First-principles data

1T-tantalum disulfide in P-3m1; PET-OMat-S (machine-learned potential) (remark: doubtful: it includes the strain energy of another functional's geometry); ΔHf -1.0 eV per atom; vs experiment: TaS2 (phase not stated): formation enthalpy -354 kJ/mol (298.15 K)
Co3Cu in Pm-3m; TPSS (remark: doubtful: it includes the strain energy of another functional's geometry); ΔHf 0.1 eV per atom
orthorhombic HfTa2C3 in Immm; r²SCAN (remark: doubtful: it includes the strain energy of another functional's geometry); ΔHf -0.9 eV per atom
monoclinic W3TaMo2B2P2 in Pm; GGA-PBE; ΔHf -0.3 eV per atom
orthorhombic Al2GaBNP3 in Amm2; MACE-MPA-0 (machine-learned potential); ΔHf -0.4 eV per atom
monoclinic Al3Ga3As4Sb2 in Cm; SevenNet-0 (machine-learned potential); ΔHf -0.3 eV per atom
orthorhombic AgPAsI in Pmm2; PBE+D3(BJ) (remark: doubtful: it includes the strain energy of another functional's geometry); ΔHf 0.2 eV per atom
orthorhombic ordered Ba0.5Ca0.5Si2 in C222_1; BLYP (remark: doubtful: it includes the strain energy of another functional's geometry); ΔHf -0.2 eV per atom